{"formula": "ordered Ge0.75Si0.25", "sg": "C2/m, monoclinic", "case": "biaxially strained by -0.8% in the (100) plane", "xc": "Tersoff (force field)", "remark": "without LO-TO splitting", "highest phonon wavenumber at q = 0 (without LO–TO splitting) [cm^-1]": 496}
{"formula": "WVC2", "sg": "Pmm2", "case": "+2% biaxial strain in the (001) plane", "xc": "PBEsol", "maximum distance from C to its first-shell neighbors [Å]": 2.188, "εzz (z normal to the (001) plane) [%]": -1.420}
{"formula": "ScTaSbP", "sg": "P-6m2", "xc": "LAK", "density of states within about 0.4 eV of the Fermi energy [states/eV per atom]": 0.402}
{"formula": "cadmium mercury zinc telluride CdHg4ZnTe6", "sg": "Cm, monoclinic", "xc": "PBEsol", "volumetric mass density [g/cc]": 7.269, "avg. NN distance rNN [Å]": 2.737, "lattice constant a [Å]": 7.874, "unit cell dimension b [Å]": 13.63, "c-axis length [Å]": 7.879, "lattice angle β of the conventional cell [°]": 109.4}
{"formula": "zinc-blende GaAs", "sg": "F-43m", "case": "+1% biaxial strain in the (001) plane", "xc": "GFN1-xTB (tight binding)", "total energy per atom referenced to zero strain [meV atom⁻¹]": 1.204, "half-trace of the in-plane stress tensor (compression negative) [GPa]": 0.794}
{"formula": "ordered In0.5Al0.5As0.5Sb0.5", "sg": "P3m1, trigonal", "xc": "PBE+D3(BJ)", "formation energy from the elements [eV/atom]": -0.15}
{"formula": "AlBNP", "sg": "P-6m2, hexagonal", "xc": "r2SCAN+rVV10", "remark": "without LO-TO splitting", "highest phonon wavenumber at q = 0 (without LO–TO splitting) [cm^-1]": 1041}
{"formula": "iridium nickel silicide Ir3NiSi8", "sg": "R-3m, rhombohedral", "xc": "PBE", "volume per atom [Å³/atom]": 15.3}